Calculated properties

monoclinic Hf₈C₃N₂ (space group C2/m), neutral hafnium vacancy (VHf) (next to 2 C and 1 N), 26-atom cell, μi = μi(pure element) by r2SCAN+SOC (remark: doubtful: it includes the strain energy of another functional's geometry) -> E_form 3.68 eV
orthorhombic Cd₃Se₂Te(010) surface (space group Imm2), slab thickness = 6.6 Å by r2SCAN+SOC -> E_vac − E_CBM 3.89 eV
CaIrO4 (space group P21/c), (010) surface, 5.1 Å film by HSE12s -> theoretical Eg 1.70 eV
tetragonal Ca₂PdH₄ (calcium palladium hydride) (space group I4/mmm), neutral palladium vacancy (VPd), 35-atom cell, μi = μi(pure element) by DFT-r2SCAN -> E_form 1.70 eV
Mg4NiO5 (space group C2/m), (100) surface, 4.3 Å film by DFT-HSE06 -> theoretical Eg 0.00 eV
monoclinic CsZnBr₃ (cesium zinc bromide) (space group C2/m), (110) surface plane, slab thickness = 7.7 Å by TPSS -> E_vac − E_VBM 6.50 eV
rhombohedral MgZn₄S₄Te(112̄0) surface (space group R3m), slab thickness = 7.9 Å by DFT (LDA) -> E_vac − E_VBM 5.75 eV
tetragonal intermetallic Ta₄Rh₅(100) surface (space group I4/mmm), slab thickness = 8.4 Å by DFT-PBEsol -> DOS near EF (about ±0.2 eV) 0.862 states/eV per atom
tetragonal intermetallic FePt₂Ni (space group P4/mmm), neutral antisite iron on the platinum sublattice (FePt), 32-atom cell, μi = μi(pure element) by DFT-r2SCAN -> E_form 0.30 eV
monoclinic CdSnZnO₃ (cadmium tin zinc oxide) (space group P2₁/m), (010) surface plane, slab thickness = 8.8 Å by DFT-r2SCAN -> E_vac − E_CBM 4.11 eV
BaSrCu2S2F2 (space group P4mm), neutral F vacancy, 32-atom cell by DFT-r2SCAN -> average outward relaxation of the first-neighbor shell around the defect 0.001 angstrom, maximum change in position of a host atom 0.034 angstrom
orthorhombic Ta₂Nb₄CN₅ (space group Pmm2), antimony atom occupying a tantalum lattice site (SbTa) (next to 6 N), substitution level 1/8 by DFT-PBEsol -> energy of substitution 5.60 eV
tetragonal Ca₄LaSe₅ (calcium lanthanum selenide) (space group I4/mmm), (110) surface plane, slab thickness = 8.9 Å by vdW-DF (remark: doubtful: it includes the strain energy of another functional's geometry) -> E_surf 0.49 J/m²
cubic Ni₆In₂N (nickel indium nitride) (space group Fm3̄m), (111) surface plane, slab thickness = 13.0 Å by DFT (LDA) -> work function Φ 4.89 eV
hexagonal intermetallic NiSn₃ (space group P6₃/m) by DFT-r2SCAN -> a 7.105 angstrom, c lattice constant 3.986 angstrom, mass density 7.906 g/cm3, ⟨dNN⟩ 2.723 angstrom, minimum nearest-neighbour distance 2.723 angstrom
monoclinic Li₃PS₃O (space group Cm) by DFT-HSE06 -> mh* (harmonic average over directions) 1.203 mₑ
1T-TiSe2 (space group P-3m1), C substituting for Se, 1 in 18 by rev-vdW-DF2 -> DOS near EF (about ±0.4 eV) 0.290 states/eV per atom
Mg2ScPd3 (space group P4/mmm) by MS-B86bl -> DOS near EF (about ±0.4 eV) 0.436 states/eV per atom
monoclinic Ba₂Cu₂O₃ (barium copper oxide) (space group C2/m) by DFT-PBEsol -> mean atomic volume 20.5 A^3/atom
modified-fluorite ruthenium(IV) oxide, phosphorus atom occupying an oxygen lattice site (PO), substitution level 1/32 by DFT (LDA) -> DOS near EF (about ±0.4 eV) 0.601 states/eV per atom
La4Zn3Si5 (space group P-6m2), Al substituting for Zn (site 2 of 2), 1 in 9 by DFT-HSE06 -> DOS near EF (about ±0.4 eV) 0.347 states/eV per atom
orthorhombic Rb₂PdN₂O₄Cl₂(100) surface (space group Cmce), slab thickness = 7.6 Å by DFT-HSE06 -> E_vac − E_VBM 6.23 eV
cubic intermetallic Sr₂Ca₆Ir (space group Fm3̄m), lanthanum atom occupying a calcium lattice site (LaCa), substitution level 1/24 by DFT-r2SCAN -> energy of substitution -0.27 eV
trigonal Ta₃MoGa₂C₂ (tantalum molybdenum gallium carbide) (space group P3m1), (112̄0) surface plane, slab thickness = 6.2 Å by HISS+SOC -> work function Φ 3.84 eV